| crystal | system | method | remark | (+2/+1) charge transition level above the VBM of amorphous In3GaZn2O8 [eV] |
|---|---|---|---|---|
| Si substituting for Hf near the a-HfO2/a-In3GaZn2O8 interface | a-In3GaZn2O8 side, 0.2 Å from interface 1, site with 6 O nearest neighbors | DFT-r2SCAN | one site in one model; a metastable level in HSE06; the glass itself may hold the carrier; involves a charge at which the stack's own anions bond to each other; not converged with the cell's size; the same calculation in HSE06 missed its lab check | 0.46 |